Simulation summary

hexagonal Hf-Fe-Pd compound HfFePd6 in P6_3/mmc, hexagonal, neutral V_Hf center, 32-atom cell, from the pure elements / rev-vdW-DF2 (remark: doubtful: it includes the strain energy of another functional's geometry) / defect formation energy 4.55 eV